DFT results

At the r2SCAN + one-dimensional multiphonon theory with HSE06 coupling level, P_{O} in β-Ga2O3 [C2/m] (at the O site with 3 Ga neighbors (average distance 1.91 Å), spin moment 1 μB in the +2 charge state and 0 μB in the +1 charge state, with the +1 charge state in a metastable structure) (remark: one charge is never the lowest (negative U); other routes probably dominate; such values missed their lab check badly, and real capture can be far faster) shows a direct multiphonon capture cross-section at 300 K (electron capture at charge +2) of 1.3e-15 cm².
At the rev-vdW-DF2 level, the band of the Hf-N stretch of N bonded to two C, Hf and Ir (mixed with the skeletal bend at N bonded to two C, Hf and Ir; one mode per cell) at the reacting site after the step Hf(NMe2)4 → Hf(NMe2)3* + NMe2* on bare Ir(111) surface (1.0 nm² per periodic cell) (remark: the product may have lower forms) shows a mean length of the stretching bonds of 2.136 Å.
According to r2SCAN+rVV10, layered hexagonal (held flat) ZnO with Al on 4.17% of the cation sites and compensating vacancies on 2.08% of the cation sites (stress-free, one quasi-random Zn45Al2O48 cell) (remark: not checked against measurements) has an energy relative to the wurtzite phase of 93.3 meV per formula unit.
According to PBEsol on rescaled r2SCAN geometries, a freestanding 0.87-nm-diameter nanowire oriented along the [0001] direction of TaSi2 [P6_222] (27 atoms per unit cell, composition Ta9Si18) (remark: partly reconstructed from the ideal cut) has a largest atomic magnetic moment of 0.13 μB, a lowest atomic magnetic moment (negative if opposed to the largest) of -0.01 μB and a net sum of the atomic magnetic moments (per 27-atom cell) of 0.25 μB.
According to PBE0-D3(BJ)//ωB97X-D3(BJ), the reactant complex of the gas-phase protolysis Cu(hfac)(vtms) + H2O2 → Cu(vtms)(OOH) + Hhfac (singlet; Hhfac: hexafluoroacetylacetone (enol), hfac: hexafluoroacetylacetonate, vtms: vinyltrimethylsilane, SiC5H12) (remark: not checked against measurements) has an enthalpy at 298 K relative to the separated reactants of -31.5 kJ/mol.
According to PW6B95-D3(BJ)//ωB97X-D3(BJ), the gas-phase protolysis Ir(Me-amd)(CO)2 + HCl → IrCl(CO)2 + HMe-amd (HMe-amd: N,N'-dimethylacetamidine, Me-amd: N,N'-dimethylacetamidinate) (remark: the same calculation in ωB97M-V missed its lab check on activation energies; the saddle lies below the separated products) has an activation enthalpy at 298 K (from separated reactants, singlet path) of 3.0 kJ/mol.
At the DD-RSH-CAM level, Au_{Al} in GaAl7N8 [Cm] (ordered compound, not a random alloy, Wyckoff site 2a, 4 × N at d_avg = 1.90 Å) shows a distance from the Au atom to its nearest neighbour, N (charge +4) of 2.04 Å, a displacement of the Au atom from the lattice site (charge +4) of 0.65 Å, a distance from the Au atom to its nearest neighbour, N (charge +1) of 2.13 Å, a displacement of the Au atom from the lattice site (charge +1) of 0.02 Å, a distance from the Au atom to its nearest neighbour, N (charge 0) of 2.13 Å and a displacement of the Au atom from the lattice site (charge 0) of 0.10 Å.
According to r2SCAN+rVV10, a C atom (in a molecule with no bond to the surface; bonded to O and 2 C; one of 4 alike) of intact adsorbed Pd(acac)2 on (101)-oriented α-cristobalite SiO2 with a single-silanol surface concentration of 4.9 × 10¹⁴ cm⁻² (adsorbed at an areal density of 0.61/nm²) has a bond length C-O of 1.28 Å, a shortest bond length C-C of 1.40 Å, a longest bond length C-C of 1.49 Å and a height above the adsorbate-free surface's top heavy atom of 1.9 Å.
At the r2SCAN on r2SCAN+rVV10 geometries level, a surface Si atom (bonded to F and 2 Si, and to C of the adsorbate; 1.4 Å below the adsorbate-free surface's top heavy atom) beside reacted hexafluorobutadiene (split into C4F5 (on Si) and F (on Si)) on Si(100)-(2×1), with one F on each dimer atom (coverage 0.85 per nm²) (remark: other products may be lower) shows a Bader charge of Si (ground state) of 1.46 e and a Bader charge of Si (with the core hole, counting its charge) of 0.54 e.
At the r2SCAN on HSE06 geometries level, Sb_{N} in wurtzite AlN (charge +1, spin 1/2, about C3v symmetry, nucleus: Sb with 4 Al at 2.39 to 2.55 Å, part of the defect and with the most spin) shows a quadrupole coupling eQVzz/h of ¹²¹Sb of -821 MHz and a net spin on the atom (in its Voronoi cell) of 0.432 electrons.
At the LAK ΔSCF on r2SCAN geometries level, an O atom (bonded to 1 Si at 1.60 Å and 1 Ta at 1.88 Å with an angle of 176°; 3.1 Å from the defect's centre; 1.8 Å into the amorphous SiO2 from the electrode's outer plane) at O on N's site (in the electrode's outer plane) in a stack of TaN(001)/a-SiO2/TaN(001) stack with 4.0 extra O atoms per nm² (remark: atoms' shifts narrowly missed their lab check; one small model of the interface; the oxide's binding energies are probably too high) shows a core-level O 1s binding energy (from the Fermi level, calibrated to one measured line) of 531.06 eV.
At the rev-vdW-DF2 level, Cu(hfac)(cod) adsorbed on Al-terminated θ-CuAl2(001) precovered with 21.9 Cu per nm² (1.83 nm² cell, cod: 1,5-cyclooctadiene, hfac: hexafluoroacetylacetonate) (remark: the surface itself rearranges; the layer rearranges into a lower form than its reference; an adsorbed state may be short-lived; it may split as it lands; the layer is metastable) shows a net Bader charge on the adsorbate of -0.49 e, a work function change on adsorption of -0.56 eV and a highest harmonic wavenumber of the adsorbate of 3065 cm-1.
According to rev-vdW-DF2, dissociation of adsorbed Ru(1,3-cyclohexadiene)(CO)3 into Ru(cyclo[CH2CHCHCHCHCH])(CO)3* and H* over Ru(10-15) at a precoverage of 5.9 CO per nm² (1.69 nm² cell, chd: 1,3-cyclohexadiene) (remark: the barrier may be far too high, as the path may not begin at the reactant's lowest pose) has a C-H distance in the transition state (breaking bond) of 1.64 Å, a magnitude of the transition state's imaginary frequency (rigid slab) of 593 cm-1, a net Bader charge on the adsorbate in the transition state of -1.07 e and a zero-point correction to the forward barrier of -0.25 eV.
At the DFT (r2SCAN) level, a Ga atom (bonded to 4 O; 3.03 Å from the defect) at an O vacancy holding two H (charge +2; as one H on metal and a hydroxyl; the missing O was bonded to 1 Ga and 3 Zn; nearest metals Zn at 1.7 Å, Zn at 2.0 Å, Zn at 2.9 Å, Ga at 3.0 Å and Zn at 3.1 Å) in amorphous Ga-Zn-O with Ga:Zn = 1:2 (remark: not checked against measurements; a learned potential made the glass; includes a lasting rearrangement of the glass; without the cell's charged background, about 0.2 eV higher per unit of positive charge; with the core hole its sign may differ) shows an initial-state Ga 1s binding-energy shift (relative to its element's mean in the defect-free film) of 0.33 eV and an initial-state Ga 1s binding-energy shift (relative to the same atom without the defect) of -0.12 eV.
According to DFT (r2SCAN), H_{i} in bixbyite Sc2O3 (total magnetization (μB): 0 for q = +1, 1 for q = 0) (remark: one charge is never the lowest (negative U); this method missed its lab check) has a transition level above valence band (+1/0) of 4.40 eV and a transition level below conduction band (+1/0) of 0.03 eV.
According to DFT (r2SCAN), the arsenic vacancy (V_As) close to the interface of gallium-terminated GaAs(001) with HfO2 (1.8 Å into the GaAs from interface 1, the upper cation-terminated (001) face of GaAs against HfO2, at a site bonded to 4 Ga, Fermi level at the VBM of GaAs, against grey As) (remark: one site in one model; not checked against measurements) has a formation energy (charge +3) of 2.66 eV, a formation energy (charge +2) of 2.79 eV, a formation energy (charge +1) of 2.37 eV, a formation energy (charge 0) of 2.97 eV and a formation energy (charge -1) of 3.66 eV.
At the DFT (PBEsol) level, a (110) superlattice of rock-salt MgO and ZnO (2 and 2 cation planes in turn, stress-free, space group Pmmn, pseudocubic axes a ≤ b, single domain at 0 K and fixed strain) (remark: not checked against measurements; r2SCAN+rVV10 misses the rise in permittivity seen in real (Be,Mg)O films) shows a permittivity between fields of ±1 MV/cm (normal to the layers) of 14.9, a polarization induced by 1 MV/cm (normal to the layers) of 1.23 μC/cm² and an energy density stored at 1 MV/cm (normal to the layers) of 0.62 J/cm³.
According to PBEsol ΔSCF on HSE06 geometries, a Si atom (bonded to 3 O at 1.61 to 1.65 Å and 1 Si at 2.37 Å; 1.4 Å from the defect's centre; 4.2 Å into the amorphous SiO2 from the interface) at an O vacancy (charge 0; 4.6 Å into the amorphous SiO2 from the interface) in a stack of monoclinic HfO2(001) on amorphous SiO2 (remark: atoms' shifts narrowly missed their lab check; one small model of the interface; the frozen core made Si's shifts 12% too large in test molecules) has a core-level Si 2p binding-energy shift (relative to the same atom without the defect) of -0.66 eV, an initial-state part of the Si 2p shift (relative to the same atom without the defect) of -0.25 eV and a final-state (screening) part of the Si 2p shift (relative to the same atom without the defect) of -0.41 eV.
According to DFT (r2SCAN), a periodically ordered alloy containing 1 Au_Mo per 16 Mo lattice sites in Mo [Im-3m] (neutral Mo15Au supercell, space group Pm-3m, uniaxial tension along [100], transverse stresses relaxed) has a transverse strain (along [010], at 1% tensile strain) of -0.3 %, a transverse strain (along [010], at 2.5% tensile strain) of -0.8 %, a transverse strain (along [010], at 5% tensile strain) of -1.5 %, a transverse strain (along [010], at 7.5% tensile strain) of -2.2 %, a transverse strain (along [010], at 10% tensile strain) of -3.0 % and a transverse strain (along [010], at 11.2% tensile strain) of -3.4 %.
At the r2SCAN ΔSCF on r2SCAN+rVV10 geometries level, a surface Hf atom (bonded to 6 O, and to N of the adsorbate; 1.8 Å below the adsorbate-free surface's top heavy atom; one of 2 alike) beside the adsorbed product of the step O-Zr(NMe2)3* + H2O → O-Zr(NMe2)2(OH)* + HNMe2 (earlier: Zr(NMe2)4 binds at O-H and loses NMe2 as HNMe2) on hydroxylated (-111) surface of monoclinic HfO2 with 2.3 terminal and 2.3 bridging OH groups per nm² (adsorbed at an areal density of 0.76/nm²) (remark: its lab check passed, but had no case like this; the product may have lower forms; less sure for a transition metal in a compound) shows a core-level Hf 4f7/2 binding-energy shift (relative to the substrate's own line) of 0.01 eV, an initial-state part of the Hf 4f7/2 shift (relative to the substrate's own line) of 0.01 eV and a final-state (screening) part of the Hf 4f7/2 shift (relative to the substrate's own line) of 0.00 eV.
At the r2SCAN + transition-state theory level, interstitial H in amorphous InGaZnO4 (cooled at 3 K/ps) (168-atom sample no. 6) (remark: a learned potential made the glass; the activation energy is too high, to judge by measurements) shows a log10 of the defect's diffusivity in cm²/s (charge +1, at 100 °C) of -18.6, a log10 of the defect's diffusivity in cm²/s (charge +1, at 200 °C) of -14.9, a log10 of the defect's diffusivity in cm²/s (charge +1, at 300 °C) of -12.6 and a log10 of the defect's diffusivity in cm²/s (charge +1, at 400 °C) of -10.9.
At the harmonic transition-state theory on rev-vdW-DF2 level, the reaction SiH4* → SiH3* + H* on Rh(211) precovered with 5.6 Cl per nm² (1.07 nm² cell) (remark: this method missed its lab check on clean surfaces' barriers; an adsorbed state may be short-lived; no saddle, as the path falls straight to the products) shows a log10 of the backward rate constant in s⁻¹ (300 °C, per site at unit coverages) of -7.1.
At the ωB97M-V//r2SCAN+rVV10 level, the reaction O-H* + O-AlMeCl* → (O)2AlCl* + CH4 (later ligand exchange; following O-H* + AlMe2Cl → O-AlMeCl* + CH4; the grafted Al is bonded to one O and one OH of the surface) on hydroxylated h-La2O3(0001) with 10.0 OH/nm² (in-plane supercell area 1.20 nm²) (remark: not checked against measurements; includes a rearrangement after desorption) shows a desorption energy of the gaseous product of -0.29 eV.
According to ωB97M-V/SMD//B3LYP-D4, Sn-O bond breaking by H2O2(aq), without O-O scission, in SnO2 modeled as a Sn(OH)3-OSn(OH)3 cluster (3 extra explicit H2O, [etchant] = 1 M, incoming ligand coordinates to the metal first) (remark: this method missed its lab check; the metal has fewer neighbors than in many solids, so may react far more easily than its film; the metal may hold too few waters; ωB97M-V's barriers on metals are below measured ones; forms with a further bridge, which can be much lower, were left out) has a Gibbs energy barrier at 25 °C (largest rise from the reactants or any minimum reached first) of 41.2 kJ/mol and a log10 of the Eyring rate per bond in s⁻¹ (25 °C, 1 mol/L of etchant) of 5.6.